Calculated properties

## tetragonal CsO2 (I4/mmm)
LDA results
formation energy from the elements: -1.12 eV per atom
expt.: formation enthalpy -289.5 kJ/mol (single crystal, 298 K)